Calculated properties

r2SCAN+rVV10 predicts that paramontroseite VO2 in Pnma (+2.4% biaxial strain in the (010) plane, other dimensions held) has a magnetization M of 0.33 μB per atom.